Calculated properties

PdNi₂P (001) [Cmcm], 9.7 Å film by r2SCAN+rVV10 -> workfunction 4.27 eV